Task: estimate the r2SCAN+rVV10 result for a (111)-oriented Sc2RuAl surface (Fm-3m).
Answer: specific surface energy 1.76 J/m2

Q: What does PET-MAD, by classical dynamics at 300 K give for Cs2Zn3S4 (Ibam) (temperature: 1200)?
A: The linear expansion coefficient α at 300 K from uMLIP molecular dynamics is 21.2 ppm/°C.

Q: What does r2SCAN+rVV10 give for CoAsS (Pmn2_1)?
A: The theoretical energy band gap is 0.08 eV.
When CoAsS (cobaltite, Pca21) is measured, the band gap is 0.5 eV.

Q: What does DFT (r2SCAN) give for RbBe2F5 (P321)?
A: The ρ_calc is 2.87 g/cm^3, the decomposition energy (negative if stable) is -7 meV per atom and the cohesion energy is 5.02 eV per atom.

Q: What does hybrid DFT (HSE06) give for NaBiO3 (R3c)?
A: The net magnetization is 0.00 μB/atom.

Task: estimate the DFT-PBEsol result for ThInPo (I4/mmm).
Answer: net magnetization 0.00 μB/atom

Task: estimate the B3LYP-D3(BJ) result for HF with O=C(O)C(F)F, 260 °C, 10000 Pa (remark: the pressure is the additive's, beside 1,000 Pa of HF).
Answer: co-reactant-assisted TS energy on oxide 0.24 eV

Q: What does our DFT code (PBEsol) give for ZrO2: monoclinic ZrO2 with 1 C and 2 Si added, and 2 Zr removed, structure 010336?
A: The relative energy (starting structure = 0) is -0.75 eV.

Q: What does DFT-PBEsol give for B2 LiMg?
A: The volume per atom is 19.9 Å3/atom.

Task: estimate the DFT (r2SCAN) result for a neutral O vacancy (V(O)) in Ca2GaPaO6 (P2_1/c).
Answer: total magnetic moment change ΔM upon vacancy formation 0.00 Bohr magnetons

Task: estimate the DFT (r2SCAN) result for BaSiAs2 (I-42d).
Answer: ρ_calc 4.81 g/cm^3 and cohesion energy 3.90 eV per atom

Q: What does DFT (r2SCAN) give for SrBeSi (P6_3/mmc)?
A: The ρ_calc is 3.19 g/cm^3, the decomposition energy (negative if stable) is 42 meV per atom, the cohesion energy is 3.75 eV per atom and the density of states at the Fermi energy is 0.21 per eV per atom.

Q: What does r2SCAN+U give for BaNiO2 (Cmcm)?
A: The net magnetization is 0.00 μB/atom.

Task: estimate the r2SCAN+rVV10 result for PaOI2 (R3m).
Answer: theoretical direct gap E_g^dir 0.07 eV

Q: What does DFT (r2SCAN) give for ordered Cs0.25Rb0.75F (Pm-3m)?
A: The volume per atom is 23.7 Å3/atom.

Q: What does VASP (PBE) with frozen cores give for strained W (glide −1%, normal +1%) (remark: counted from the easy core)?
A: The hard-core energy is 145 meV per b.

Task: estimate the DFT (r2SCAN) result for Nd2BeTiO6 (C2/m) (remark: 4f levels left out).
Answer: theoretical direct gap E_g^dir 3.56 eV

Q: What does the free ion's multiplets give for Er2Se2S (Immm)?
A: The effective magnetic moment of the free f ion at 300 K is 9.6 Bohr magnetons.

Q: What does r2SCAN+rVV10 give for a (100)-oriented CsBeBN2 surface (Pmc2_1) (another cut) (remark: may be polar)?
A: The specific surface energy is 1.17 J/m2.

Q: What does DFT (r2SCAN) give for a (110)-oriented ZrAu5Al2 surface (P4/mmm)?
A: The work function is 4.53 eV.

Task: estimate the DFT (r2SCAN) result for a (001)-oriented LuCo2Si2 surface (I4/mmm) (remark: on the Lu side of (001), nearest to Lu).
Answer: final-state energy for NH3 dissociation onto adjacent sites (r2SCAN) -1.61 eV

Task: estimate the DFT (r2SCAN) result for Ca4LaO5 (I4/mmm).
Answer: theoretical energy band gap 0.00 eV

Task: estimate the DFT-PBEsol result for diamond (111) with mixed Cl/F/H termination (1/3 ML each) under +1.1% strain.
Answer: energy change upon grafting 0.838 eV per site

Task: estimate the DFT-PBEsol result for LaAu (Cmcm).
Answer: volume per atom 26.6 Å3/atom